We ran DFT (PBEsol) on the (110) facet of B2 CoFe (8.0 Å thin film) and found that its density of states within about 0.2 eV of the Fermi energy is 0.745 states/eV per atom, its spin polarisation near the Fermi level is -66.57 % and its highest spin moment of any atom is 2.805 Bohr magnetons. We ran DFT (LDA) on the (010) facet of CrTaN2 (#8) (4.1 Å thin film) (remark: not the ground state) and found that its computed E_g is 0.00 eV. We ran DFT (PBE) on the neutral Va_N defect (next to 4 Sn) in GeSn5N8 (#216) (28-atom host supercell, chemical potentials taken from the elemental phases) (remark: doubtful: it includes the strain energy of another functional's geometry) and found that its E_form is 1.08 eV. We ran DFT (PBEsol) on NiCu2Al (#166) and found that its heat of formation is -0.01 eV/atom. We ran PET-OMAD-S (machine-learned potential) on Sc2AlGa3 (R-3m) and found that its V/N is 17.1 Å^3/atom. When the (110) facet of Ti2PtAu (#123) (6.0 Å thin film) is calculated with DFT (PBEsol), the surface energy σ is 1.89 J/m2. We ran DFT (LDA) on the (110) surface of MnAuZn2 (P4/mmm) (5.9 Å film) and found that its density of states within about 0.2 eV of the Fermi energy is 0.631 states/eV per atom, its spin polarisation near the Fermi level is -23.86 % and its highest spin moment of any atom is 3.479 Bohr magnetons. When the (10-10) facet of HfTa2O6 (#164) (12.6 Å thin film) is calculated with DFT (PBE), the density of states within about 0.2 eV of the Fermi energy is 0.384 states/eV per atom. When the (101) facet of θ-Al2Cu (#140) (5.6 Å thin film) is calculated with PET-MAD-S 1.6 (machine-learned potential), the surface energy σ is 1.23 J/m2. We ran DFT (LDA) on RuCuAl4 (#166) and found that its heat of formation is -0.27 eV/atom. We ran DFT (PBE) on the (100) facet of Ge6Si (#12) (H-passivated thin film, t = 16.3 Å) and found that its ionization potential is 4.45 eV. We ran DFT (LDA) on Ti3SnS8 (P-3m1) (remark: doubtful: it includes the strain energy of another functional's geometry) and found that its heat of formation is -1.23 eV/atom. When the (10-10) facet of NiAs-type VP (5.4 Å thin film) is calculated with PW91 (remark: doubtful: it includes the strain energy of another functional's geometry), the surface energy σ is 1.64 J/m2. When the (110) facet of MgHg2 (#139) (10.8 Å thin film) is calculated with DFT (PBE) (remark: doubtful), the density of states within about 0.2 eV of the Fermi energy is 0.339 states/eV per atom. We ran DFT (PBE) on LiBiO3 (#148) and found that its m_e* is 0.36 m0. When Si6ON7 (Pm) (close pair) is calculated with HSEsol, the computed largest energy gap near the Fermi level is 3.644 eV and the computed occupied-unoccupied gap is 3.644 eV.